When Y2Rh2Sb (Immm) is calculated with r²SCAN, the mean imaginary dielectric constant ε₂ due to interband transitions at wavelengths of 800 to 2500 nm is 24.